Calculated properties

[PBEsol] orthorhombic CrCoP (chromium cobalt phosphide) (Pnma): magnetic moment per atom = 0.44 μ_B/atom
[PET-MAD-S 1.6 (machine-learned potential)] Hf4RuRh3 (I4/mmm): bulk modulus B0 = 155 GPa
[HSE06] beta-V2BaP4O14, S_O defect (site 5 of 7), 1 in every 28 substituted (remark: doubtful: it includes the strain energy of another functional's geometry): substitution energy = 3.43 eV
[PBEsol] K2CdSnS4 (I-42m), (100) surface, 15.4 Å film: E_vac − E_VBM = 6.07 eV
[PBEsol] Cu2HfP2 (P-3m1), (11-20) surface, 9.4 Å film: WF = 4.45 eV
[PBEsol] tetragonal Fr2AsOF5 (I4mm), (100) slab, d_slab = 12.7 Å (remark: doubtful: the cell isn't fully relaxed): E_vac − E_VBM = 5.94 eV
[HSE06] hexagonal ordered Hf0.5Zr0.5N (P63/mmc), (11-20) slab, d_slab = 4.8 Å: calculated band gap = 0.00 eV
[LDA] hexagonal KCuTe (potassium copper telluride) (P-6m2), (11-20) slab, d_slab = 15.4 Å: EA = 2.98 eV